First-principles data

Within HSE06, interstitial H in amorphous In-Ga-Mg oxide (In:Ga:Mg = 1:1:1) (mean over sites, Fermi level at the conduction band minimum, against ½H2) (remark: a learned potential made the glass; not checked against measurements) is found to have an E^f (q = +1) of -0.26 eV and a formation energy in charge state -1 (hydride configurations only for charge -1) of 0.81 eV.